r2SCAN+rVV10 shifted to the HSE06 gap run on C7H16ClNO4 (space group P21) finished: photon energy at which the direct absorption coefficient reaches 1 μm⁻¹ = 7.41 eV, theoretical absorption onset energy minus bandgap = 0.16 eV, photon energy at which the direct absorption coefficient reaches 10 μm⁻¹ = 8.03 eV, direct contribution to the absorption coefficient at 589 nm = 0.00 per μm, ideal solar cell efficiency η (thickness L = 0.5 μm, direct absorption) = 0.0 %
r2SCAN+rVV10 shifted to the HSE06 gap run on rhombohedral CaGe₃Br₈ (space group R3̄m, no. 166) finished: photon energy at which the direct absorption coefficient reaches 1 μm⁻¹ = 3.46 eV, theoretical absorption onset energy minus bandgap = 0.32 eV, photon energy at which the direct absorption coefficient reaches 10 μm⁻¹ = 3.81 eV, direct contribution to the absorption coefficient at 589 nm = 0.00 per μm, ideal solar cell efficiency η (thickness L = 0.5 μm, direct absorption) = 1.3 %
r2SCAN shifted to the HSE06 gap run on trigonal LiAg(BF₄)₂ (space group P3̄m1, no. 164) finished: photon energy at which the direct absorption coefficient reaches 1 μm⁻¹ = 8.93 eV, theoretical absorption onset energy minus bandgap = 2.64 eV, photon energy at which the direct absorption coefficient reaches 10 μm⁻¹ = 9.63 eV, direct contribution to the absorption coefficient at 589 nm = 0.00 per μm, ideal solar cell efficiency η (thickness L = 0.5 μm, direct absorption) = 0.0 %
r2SCAN shifted to the HSE06 gap + spin-orbit coupling run on Tl2PbMo2O8 (space group R-3m) finished: photon energy at which the direct absorption coefficient reaches 1 μm⁻¹ = 3.95 eV, theoretical absorption onset energy minus bandgap = 0.02 eV, photon energy at which the direct absorption coefficient reaches 10 μm⁻¹ = 4.37 eV, direct contribution to the absorption coefficient at 589 nm = 0.00 per μm, ideal solar cell efficiency η (thickness L = 0.5 μm, direct absorption) = 0.0 %
r2SCAN shifted to the HSE06 gap run on kilchoanite (Ca₃Si₂O₇) finished: photon energy at which the direct absorption coefficient reaches 1 μm⁻¹ = 6.95 eV, theoretical absorption onset energy minus bandgap = 0.51 eV, photon energy at which the direct absorption coefficient reaches 10 μm⁻¹ = 7.71 eV, direct contribution to the absorption coefficient at 589 nm = 0.00 per μm, ideal solar cell efficiency η (thickness L = 0.5 μm, direct absorption) = 0.0 %
r2SCAN shifted to the HSE06 gap run on hexagonal calcium titanium oxide Ca₂Ti₃O₈ (space group P6₃mc, no. 186) finished: photon energy at which the direct absorption coefficient reaches 1 μm⁻¹ = 4.46 eV, theoretical absorption onset energy minus bandgap = 0.29 eV, photon energy at which the direct absorption coefficient reaches 10 μm⁻¹ = 4.50 eV, direct contribution to the absorption coefficient at 589 nm = 0.00 per μm, ideal solar cell efficiency η (thickness L = 0.5 μm, direct absorption) = 0.0 %
r2SCAN+rVV10 shifted to the HSE06 gap run on monoclinic rubidium thallium gallium bromide Rb₂TlGaBr₄ (space group P2/m, no. 10) finished: photon energy at which the direct absorption coefficient reaches 1 μm⁻¹ = 4.09 eV, theoretical absorption onset energy minus bandgap = 0.29 eV, photon energy at which the direct absorption coefficient reaches 10 μm⁻¹ = 4.64 eV, direct contribution to the absorption coefficient at 589 nm = 0.00 per μm, ideal solar cell efficiency η (thickness L = 0.5 μm, direct absorption) = 0.0 %
r2SCAN shifted to the HSE06 gap + spin-orbit coupling run on trigonal KNaTeCl₆ (space group P312, no. 149) finished: photon energy at which the direct absorption coefficient reaches 1 μm⁻¹ = 3.51 eV, theoretical absorption onset energy minus bandgap = 0.05 eV, photon energy at which the direct absorption coefficient reaches 10 μm⁻¹ = 3.55 eV, direct contribution to the absorption coefficient at 589 nm = 0.00 per μm, ideal solar cell efficiency η (thickness L = 0.5 μm, direct absorption) = 1.2 %
r2SCAN shifted to the HSE06 gap run on monoclinic Zn₂As₂O₇ (space group C2/c, no. 15) finished: photon energy at which the direct absorption coefficient reaches 1 μm⁻¹ = 4.89 eV, theoretical absorption onset energy minus bandgap = 0.69 eV, photon energy at which the direct absorption coefficient reaches 10 μm⁻¹ = 5.76 eV, direct contribution to the absorption coefficient at 589 nm = 0.00 per μm, ideal solar cell efficiency η (thickness L = 0.5 μm, direct absorption) = 0.0 %
r2SCAN+rVV10 shifted to the HSE06 gap run on triclinic lithium thorium tin chloride Li₂ThSnCl₈ (space group P1̄, no. 2) finished: photon energy at which the direct absorption coefficient reaches 1 μm⁻¹ = 4.39 eV, theoretical absorption onset energy minus bandgap = 0.12 eV, photon energy at which the direct absorption coefficient reaches 10 μm⁻¹ = 4.45 eV, direct contribution to the absorption coefficient at 589 nm = 0.00 per μm, ideal solar cell efficiency η (thickness L = 0.5 μm, direct absorption) = 0.0 %
r2SCAN+rVV10 shifted to the HSE06 gap run on monoclinic rubidium cerium terbium sulfide Rb₃CeTb₂S₆ (space group C2/m, no. 12) (remark: 4f levels left out) finished: photon energy at which the direct absorption coefficient reaches 1 μm⁻¹ = 3.16 eV, theoretical absorption onset energy minus bandgap = 0.24 eV, photon energy at which the direct absorption coefficient reaches 10 μm⁻¹ = 5.40 eV, direct contribution to the absorption coefficient at 589 nm = 0.00 per μm, ideal solar cell efficiency η (thickness L = 0.5 μm, direct absorption) = 2.7 %
r2SCAN+rVV10 shifted to the HSE06 gap run on orthorhombic rubidium thallium palladium chloride RbTlPdCl₄ (space group Pmmm, no. 47) finished: photon energy at which the direct absorption coefficient reaches 1 μm⁻¹ = 4.22 eV, theoretical absorption onset energy minus bandgap = 1.55 eV, photon energy at which the direct absorption coefficient reaches 10 μm⁻¹ = 4.40 eV, direct contribution to the absorption coefficient at 589 nm = 0.00 per μm, ideal solar cell efficiency η (thickness L = 0.5 μm, direct absorption) = 0.7 %
r2SCAN+rVV10 shifted to the HSE06 gap run on monoclinic Ge₇F₁₆ (space group Cc, no. 9) finished: photon energy at which the direct absorption coefficient reaches 1 μm⁻¹ = 5.83 eV, theoretical absorption onset energy minus bandgap = 0.04 eV, photon energy at which the direct absorption coefficient reaches 10 μm⁻¹ = 6.20 eV, direct contribution to the absorption coefficient at 589 nm = 0.00 per μm, ideal solar cell efficiency η (thickness L = 0.5 μm, direct absorption) = 0.0 %
r2SCAN shifted to the HSE06 gap run on triclinic BaCu(CO₃)₂ (space group P1̄, no. 2) finished: photon energy at which the direct absorption coefficient reaches 1 μm⁻¹ = 4.05 eV, theoretical absorption onset energy minus bandgap = 0.11 eV, photon energy at which the direct absorption coefficient reaches 10 μm⁻¹ = 4.64 eV, direct contribution to the absorption coefficient at 589 nm = 0.00 per μm, ideal solar cell efficiency η (thickness L = 0.5 μm, direct absorption) = 0.0 %
r2SCAN shifted to the HSE06 gap run on monoclinic sodium lithium vanadium oxide NaLiV₂O₆ (space group C2/c, no. 15) finished: photon energy at which the direct absorption coefficient reaches 1 μm⁻¹ = 4.79 eV, theoretical absorption onset energy minus bandgap = 0.07 eV, photon energy at which the direct absorption coefficient reaches 10 μm⁻¹ = 4.88 eV, direct contribution to the absorption coefficient at 589 nm = 0.00 per μm, ideal solar cell efficiency η (thickness L = 0.5 μm, direct absorption) = 0.0 %
r2SCAN shifted to the HSE06 gap run on rhombohedral ZnTi(SO₄)₃ (space group R3c, no. 161) finished: photon energy at which the direct absorption coefficient reaches 1 μm⁻¹ = 4.14 eV, theoretical absorption onset energy minus bandgap = 0.04 eV, photon energy at which the direct absorption coefficient reaches 10 μm⁻¹ = 4.26 eV, direct contribution to the absorption coefficient at 589 nm = 0.00 per μm, ideal solar cell efficiency η (thickness L = 0.5 μm, direct absorption) = 0.0 %
r2SCAN+rVV10 shifted to the HSE06 gap run on monoclinic Na₂BCl₅ (space group Cm, no. 8) finished: photon energy at which the direct absorption coefficient reaches 1 μm⁻¹ = 5.60 eV, theoretical absorption onset energy minus bandgap = 0.07 eV, photon energy at which the direct absorption coefficient reaches 10 μm⁻¹ = 5.65 eV, direct contribution to the absorption coefficient at 589 nm = 0.00 per μm, ideal solar cell efficiency η (thickness L = 0.5 μm, direct absorption) = 0.0 %
r2SCAN+U shifted to the HSE06 gap run on MgNiF4 (space group Cmmm) finished: photon energy at which the direct absorption coefficient reaches 1 μm⁻¹ = 6.78 eV, theoretical absorption onset energy minus bandgap = 0.42 eV, photon energy at which the direct absorption coefficient reaches 10 μm⁻¹ = 6.98 eV, direct contribution to the absorption coefficient at 589 nm = 0.00 per μm, ideal solar cell efficiency η (thickness L = 0.5 μm, direct absorption) = 0.0 %
r2SCAN shifted to the HSE06 gap run on monoclinic yttrium zirconium fluoride YZr₃F₁₅ (space group C2/c, no. 15) finished: photon energy at which the direct absorption coefficient reaches 1 μm⁻¹ = 8.25 eV, theoretical absorption onset energy minus bandgap = 0.12 eV, photon energy at which the direct absorption coefficient reaches 10 μm⁻¹ = 8.60 eV, direct contribution to the absorption coefficient at 589 nm = 0.00 per μm, ideal solar cell efficiency η (thickness L = 0.5 μm, direct absorption) = 0.0 %
r2SCAN shifted to the HSE06 gap run on hexagonal KAgSO₄ (space group P6₃, no. 173) finished: photon energy at which the direct absorption coefficient reaches 1 μm⁻¹ = 5.30 eV, theoretical absorption onset energy minus bandgap = 0.88 eV, photon energy at which the direct absorption coefficient reaches 10 μm⁻¹ = 6.49 eV, direct contribution to the absorption coefficient at 589 nm = 0.00 per μm, ideal solar cell efficiency η (thickness L = 0.5 μm, direct absorption) = 0.0 %
r2SCAN+rVV10 shifted to the HSE06 gap run on monoclinic C₁₂H₂₄Br₂CaN₆O₇ (space group C2, no. 5) finished: photon energy at which the direct absorption coefficient reaches 1 μm⁻¹ = 5.86 eV, theoretical absorption onset energy minus bandgap = 0.21 eV, photon energy at which the direct absorption coefficient reaches 10 μm⁻¹ = 5.86 eV, direct contribution to the absorption coefficient at 589 nm = 0.00 per μm, ideal solar cell efficiency η (thickness L = 0.5 μm, direct absorption) = 0.0 %
r2SCAN+U shifted to the HSE06 gap run on Ba4CaMn2O9 (space group P321) finished: photon energy at which the direct absorption coefficient reaches 1 μm⁻¹ = 4.18 eV, theoretical absorption onset energy minus bandgap = 0.06 eV, photon energy at which the direct absorption coefficient reaches 10 μm⁻¹ = 4.28 eV, direct contribution to the absorption coefficient at 589 nm = 0.00 per μm, ideal solar cell efficiency η (thickness L = 0.5 μm, direct absorption) = 0.0 %
r2SCAN+rVV10 shifted to the HSE06 gap run on C4H6LiN3O6 (space group P-1) finished: photon energy at which the direct absorption coefficient reaches 1 μm⁻¹ = 5.14 eV, theoretical absorption onset energy minus bandgap = 0.12 eV, photon energy at which the direct absorption coefficient reaches 10 μm⁻¹ = 5.45 eV, direct contribution to the absorption coefficient at 589 nm = 0.00 per μm, ideal solar cell efficiency η (thickness L = 0.5 μm, direct absorption) = 0.0 %
r2SCAN+U shifted to the HSE06 gap run on triclinic BaFeBP₂O₉ (space group P1̄, no. 2) finished: photon energy at which the direct absorption coefficient reaches 1 μm⁻¹ = 4.15 eV, theoretical absorption onset energy minus bandgap = 0.11 eV, photon energy at which the direct absorption coefficient reaches 10 μm⁻¹ = 4.30 eV, direct contribution to the absorption coefficient at 589 nm = 0.00 per μm, ideal solar cell efficiency η (thickness L = 0.5 μm, direct absorption) = 0.0 %
r2SCAN+rVV10 shifted to the HSE06 gap run on C6H10 (space group P-1) finished: photon energy at which the direct absorption coefficient reaches 1 μm⁻¹ = 5.85 eV, theoretical absorption onset energy minus bandgap = 0.02 eV, photon energy at which the direct absorption coefficient reaches 10 μm⁻¹ = 5.88 eV, direct contribution to the absorption coefficient at 589 nm = 0.00 per μm, ideal solar cell efficiency η (thickness L = 0.5 μm, direct absorption) = 0.0 %
r2SCAN+U shifted to the HSE06 gap run on rhombohedral Ce₂SF₄ (space group R3̄m, no. 166) finished: photon energy at which the direct absorption coefficient reaches 1 μm⁻¹ = 4.11 eV, theoretical absorption onset energy minus bandgap = 0.00 eV, photon energy at which the direct absorption coefficient reaches 10 μm⁻¹ = 5.87 eV, direct contribution to the absorption coefficient at 589 nm = 0.00 per μm, ideal solar cell efficiency η (thickness L = 0.5 μm, direct absorption) = 0.0 %
r2SCAN+rVV10 shifted to the HSE06 gap run on LuSbI6 (space group C2) finished: photon energy at which the direct absorption coefficient reaches 1 μm⁻¹ = 3.12 eV, theoretical absorption onset energy minus bandgap = 0.10 eV, photon energy at which the direct absorption coefficient reaches 10 μm⁻¹ = 3.23 eV, direct contribution to the absorption coefficient at 589 nm = 0.00 per μm, ideal solar cell efficiency η (thickness L = 0.5 μm, direct absorption) = 3.1 %
r2SCAN shifted to the HSE06 gap run on trigonal KTl₃(SeO₃)₂ (space group P3̄m1, no. 164) finished: photon energy at which the direct absorption coefficient reaches 1 μm⁻¹ = 4.40 eV, theoretical absorption onset energy minus bandgap = 0.14 eV, photon energy at which the direct absorption coefficient reaches 10 μm⁻¹ = 4.45 eV, direct contribution to the absorption coefficient at 589 nm = 0.00 per μm, ideal solar cell efficiency η (thickness L = 0.5 μm, direct absorption) = 0.0 %
r2SCAN shifted to the HSE06 gap run on Cs2La2CeO6 (space group C2/m) finished: photon energy at which the direct absorption coefficient reaches 1 μm⁻¹ = 4.50 eV, theoretical absorption onset energy minus bandgap = 0.21 eV, photon energy at which the direct absorption coefficient reaches 10 μm⁻¹ = 4.68 eV, direct contribution to the absorption coefficient at 589 nm = 0.00 per μm, ideal solar cell efficiency η (thickness L = 0.5 μm, direct absorption) = 0.0 %
r2SCAN shifted to the HSE06 gap run on monoclinic PbZrSiO₅ (space group C2/c, no. 15) finished: photon energy at which the direct absorption coefficient reaches 1 μm⁻¹ = 5.01 eV, theoretical absorption onset energy minus bandgap = 0.34 eV, photon energy at which the direct absorption coefficient reaches 10 μm⁻¹ = 5.36 eV, direct contribution to the absorption coefficient at 589 nm = 0.00 per μm, ideal solar cell efficiency η (thickness L = 0.5 μm, direct absorption) = 0.0 %
r2SCAN+rVV10 shifted to the HSE06 gap run on monoclinic copper fluoride CuF₃ (space group C2/m, no. 12) finished: photon energy at which the direct absorption coefficient reaches 1 μm⁻¹ = 4.01 eV, theoretical absorption onset energy minus bandgap = 0.19 eV, photon energy at which the direct absorption coefficient reaches 10 μm⁻¹ = 4.25 eV, direct contribution to the absorption coefficient at 589 nm = 0.00 per μm, ideal solar cell efficiency η (thickness L = 0.5 μm, direct absorption) = 0.1 %
r2SCAN shifted to the HSE06 gap run on monoclinic RbLu(SeO₄)₂ (space group C2/m, no. 12) finished: photon energy at which the direct absorption coefficient reaches 1 μm⁻¹ = 6.63 eV, theoretical absorption onset energy minus bandgap = 0.59 eV, photon energy at which the direct absorption coefficient reaches 10 μm⁻¹ = 6.97 eV, direct contribution to the absorption coefficient at 589 nm = 0.00 per μm, ideal solar cell efficiency η (thickness L = 0.5 μm, direct absorption) = 0.0 %